First-principles data

| Compound | Symmetry | Method | Result |
|---|---|---|---|
| CaO6SiTe | P312 | PBEsol | second-order elastic constant C33 140.6 GPa; second-order elastic constant C44 49.71 GPa; ν_H 0.271; isotropic aggregate V_P 6.818 km s⁻¹; polycrystalline transverse sound velocity 3.820 km s⁻¹; Debye temperature from elastic wave velocities 555.4 K |
| Ba3O4Pt | I4/mmm | PBEsol | second-order elastic constant C33 115.7 GPa; second-order elastic constant C44 11.67 GPa; ν_H 0.336 |
| Ir3Ga2Al | P4/mmm | PBEsol | second-order elastic constant C33 306.6 GPa; second-order elastic constant C44 85.65 GPa; isotropically averaged Drude plasma energy 4.308 eV; ω_p (basal plane) 4.339 eV; bare c-axis plasma frequency ω_p,c 4.245 eV; ρ_0λ averaged over transport directions 21.28 10⁻¹⁶ Ω m² |
| GaPd2Y3 | P4/mmm | PBEsol | second-order elastic constant C33 122.1 GPa; second-order elastic constant C44 37.73 GPa; isotropically averaged Drude plasma energy 4.454 eV; ω_p (basal plane) 4.641 eV; bare c-axis plasma frequency ω_p,c 4.054 eV; ρ_0λ averaged over transport directions 13.64 10⁻¹⁶ Ω m² |
| CGeNbTi | P63mc | PBEsol | second-order elastic constant C33 306.4 GPa; second-order elastic constant C44 143.5 GPa; ν_H 0.283; isotropic aggregate V_P 6.732 km s⁻¹; polycrystalline transverse sound velocity 3.703 km s⁻¹; Debye temperature from elastic wave velocities 516.2 K |
| CsLi2TeI | I4mm | PBEsol | second-order elastic constant C33 20.69 GPa; second-order elastic constant C44 7.96 GPa; ν_H 0.244; isotropic aggregate V_P 2.541 km s⁻¹; polycrystalline transverse sound velocity 1.479 km s⁻¹; Debye temperature from elastic wave velocities 153.2 K |
| Ga5PtSc3 | P-62m | PBEsol | second-order elastic constant C33 192.2 GPa; second-order elastic constant C44 90.23 GPa; ν_H 0.233; isotropic aggregate V_P 5.321 km s⁻¹; polycrystalline transverse sound velocity 3.139 km s⁻¹; Debye temperature from elastic wave velocities 402.2 K |
| AsC2SiTa4 | P-6m2 | PBEsol | second-order elastic constant C33 389.0 GPa; second-order elastic constant C44 210.3 GPa; ν_H 0.261; isotropic aggregate V_P 5.719 km s⁻¹; polycrystalline transverse sound velocity 3.250 km s⁻¹; Debye temperature from elastic wave velocities 449.1 K |
| KLiS | P-6m2 | PBEsol | second-order elastic constant C33 49.86 GPa; second-order elastic constant C44 13.48 GPa; ν_H 0.231; isotropic aggregate V_P 5.285 km s⁻¹; polycrystalline transverse sound velocity 3.124 km s⁻¹; Debye temperature from elastic wave velocities 366.1 K |
| O8P2SrTi | P-3 | HISS+SOC | second-order elastic constant C33 81.61 GPa; second-order elastic constant C44 30.04 GPa; ν_H 0.239; isotropic aggregate V_P 4.955 km s⁻¹; polycrystalline transverse sound velocity 2.901 km s⁻¹; Debye temperature from elastic wave velocities 410.6 K |
| Ga2Pd2YZn | P-3m1 | PBEsol | second-order elastic constant C33 119.4 GPa; second-order elastic constant C44 34.86 GPa; isotropically averaged Drude plasma energy 5.311 eV; ω_p (basal plane) 5.714 eV; bare c-axis plasma frequency ω_p,c 4.394 eV; ρ_0λ averaged over transport directions 12.26 10⁻¹⁶ Ω m² |
| Al2Pt3RhY2 | P3m1 | PBEsol | second-order elastic constant C33 188.0 GPa; second-order elastic constant C44 54.39 GPa; ν_H 0.341; isotropic aggregate V_P 4.400 km s⁻¹; polycrystalline transverse sound velocity 2.163 km s⁻¹; Debye temperature from elastic wave velocities 275.7 K |
| Al3Ir4Ti | I4/mmm | PBEsol | second-order elastic constant C33 321.9 GPa; second-order elastic constant C44 127.0 GPa; ν_H 0.297; isotropic aggregate V_P 5.446 km s⁻¹; polycrystalline transverse sound velocity 2.925 km s⁻¹; Debye temperature from elastic wave velocities 405.9 K |
| BiC2Lu4Sn | P-6m2 | HSE06 | second-order elastic constant C33 172.1 GPa; second-order elastic constant C44 50.91 GPa; ν_H 0.245; isotropic aggregate V_P 3.971 km s⁻¹; polycrystalline transverse sound velocity 2.309 km s⁻¹; Debye temperature from elastic wave velocities 276.5 K |
| HfO6TiZn2 | R3 | PBE0+SOC | second-order elastic constant C33 294.2 GPa; second-order elastic constant C44 83.06 GPa; ν_H 0.314; isotropic aggregate V_P 6.805 km s⁻¹; polycrystalline transverse sound velocity 3.545 km s⁻¹; Debye temperature from elastic wave velocities 533.5 K |
| Al7N2P5 | R3m | PBEsol | second-order elastic constant C33 220.9 GPa; second-order elastic constant C44 40.42 GPa; ν_H 0.305; Vickers hardness (empirical model) 6.763 GPa; isotropic aggregate V_P 7.934 km s⁻¹; polycrystalline transverse sound velocity 4.202 km s⁻¹ |